DFT results

DFT (r2SCAN) predicts that N4 Na2 Pu1 U1 [P2/m, monoclinic] has a CBM effective mass of 8.10 m_0.

r2SCAN+rVV10 gives Ca5 P3 [I4/mcm, tetragonal] a CBM effective mass of 0.78 m_0.

r2SCAN+U predicts that Ca2CoRuO6 [P-1] has a CBM effective mass of 1.40 m_0.

r2SCAN+rVV10 gives Rb3FeSe4 [C2] a CBM effective mass of 3.50 m_0.

DFT (r2SCAN) gives Ba1 Bi1 O8 P2 [P-3, trigonal] a CBM effective mass of 5.80 m_0.

r2SCAN+rVV10 gives Ba10Bi3Sb3 [P-62m] a CBM effective mass of 0.65 m_0.

r2SCAN+rVV10 gives Rb2 S3 Tc1 [C2/m, monoclinic] a CBM effective mass of 1.70 m_0.

DFT (r2SCAN) gives Ag1 Cs2 F6 [I4/mmm, tetragonal] a CBM effective mass of 6.20 m_0.

r2SCAN+U+rVV10 predicts that V3TeBr4Cl3 [P1] has a CBM effective mass of 16.00 m_0.

r2SCAN+rVV10 predicts that Br1 O1 Pa1 [P2/m, monoclinic] has a CBM effective mass of 3.60 m_0.

DFT (r2SCAN) predicts that Mn5 Na1 S8 [P1, triclinic] has a CBM effective mass of 1.70 m_0.

r2SCAN+U+rVV10 predicts that Br6 Cr1 In2 Sn1 [P-1, triclinic] has a CBM effective mass of 1.20 m_0.

DFT (r2SCAN) predicts that Am1 O6 Ra2 Ta1 [R-3, rhombohedral] has a CBM effective mass of 3.70 m_0.

r2SCAN+rVV10 gives Ag1 Cl6 Os1 Rb1 [P1, triclinic] a CBM effective mass of 6.60 m_0.

DFT (r2SCAN) predicts that Bi1 F8 Ra2 [Imm2, orthorhombic] has a CBM effective mass of 21.00 m_0.

r2SCAN+U gives As1 Ca1 Mn2 O4 [C2, monoclinic] a CBM effective mass of 0.90 m_0.